{"compound": "Sn3SSe2", "space_group": "C2/m", "method": "PET-OMAD-S (machine-learned potential)", "volume [Å³ per atom]": 25}
{"compound": "ordered Ge0.625Sn0.375", "space_group": "R3m", "method": "PBEsol", "remark": "without LO-TO splitting", "highest zone-center phonon frequency [cm⁻¹]": 252}